[DFT-r2SCAN] Zn4NiSc [No. 12]: size of the Ni NMR quadrupolar coupling CQ = 7.23 MHz, highest-frequency Ni NQR line = 3.91 MHz